Crystal, System, Functional, Remark, "Segregation energy relative to the equivalent site in bulk Al3Sc (negative if bound), most stable site [eV]"
"Σ5 (310) symmetric tilt grain boundary about the [001] axis in L12 Al3Sc, with Al substituting for Sc", number of solute atoms per unit GB area = 0.95 nm⁻², r²SCAN, not checked against measurements, -0.94